Computed values

| crystal | symmetry | system | method | remark | result |
|---|---|---|---|---|---|
| Au1 W3 | #223 | - | r2SCAN | - | compression modulus 291 GPa |
| SnGeSSe3 | P21/m | - | MACE-MPA-0+D3(BJ) (machine-learned potential) | without LO-TO splitting | highest Γ-point phonon frequency 298 cm^-1 |
| H7 Rb3 Si1 | #127 | - | PET-MAD-S 1.6 (machine-learned potential) | - | G$_H$ 8.60 GPa; Hill-averaged Young's modulus 22.21 GPa; elastic tensor component C$_{11}$ 25.84 GPa; elastic tensor component C$_{12}$ 16.85 GPa; elastic tensor component C$_{13}$ 7.72 GPa; elastic tensor component C$_{33}$ 43.44 GPa |
| Ge7 Si3 Sn6 | #6 | - | GAM | doubtful: it includes the strain energy of another functional's geometry | formation energy 0.16 eV/atom |
| Co1 Ni8 Pt2 | #12 | - | HISS | - | net spin moment 0.86 μB/atom |
| Ga1 V2 | #63 | - | PBEsol | doubtful: two programs disagree under PBEsol | imaginary part of the refractive index at 589 nm 3.740 |
| Ag2 Cl4 Mn1 | #82 | - | PBEsol | - | formation energy -0.65 eV/atom |
| Cr1 Fe2 Ru1 | #139 | - | r2SCAN | doubtful: it includes the strain energy of another functional's geometry | formation energy 0.27 eV/atom |
| Bi5GeS5 | C2/m | - | PBEsol | - | formation energy -0.19 eV/atom |
| LiCd2AlSe4 | I-4 | - | r2SCAN | - | elastic tensor component C$_{13}$ 37.47 GPa; elastic tensor component C$_{33}$ 59.16 GPa; elastic tensor component C$_{44}$ 23.66 GPa; ν$_H$ 0.327; polycrystalline longitudinal sound velocity 3.867 km s⁻¹; shear sound speed (polycrystalline) 1.961 km s⁻¹ |
| Ba1 Co4 P8 Sr1 | #123 | (001) biaxial strain, ε = +2% | optB86b-vdW | - | N(E) within ~0.4 eV of E$_F$ 0.571 states/eV per atom; average of the two in-plane principal stresses (tension taken as positive) 3.875 GPa |
| Ir1 Li1 O6 Pb2 | #146 | - | vdW-DF3-opt1 | - | volume per atom 12.3 Å3/atom |
| Ag4 Cu1 In3 | #156 | (11$\bar{2}$0) biaxial strain, ε = +1.6% | HSE06 | - | N(E) within ~0.2 eV of E$_F$ 0.233 states/eV per atom |
| C1 Fe7 In1 N1 | #216 | - | SCAN+rVV10 | - | net spin moment 1.71 μB/atom |
| Ga2 Hf3 | #127 | - | PET-OMAD-S (machine-learned potential) | - | formation energy -0.50 eV/atom |
| Ge2 S6 Se4 Sn3 | #156 | - | r2SCAN+D3(BJ) | - | theoretical density 4.885 g/cc; mean distance to the closest neighbouring atom 2.555 Å; lattice parameter along the a axis 3.633 Å; mean bond length between the Ge site and its 6 nearest neighbours 2.522 Å |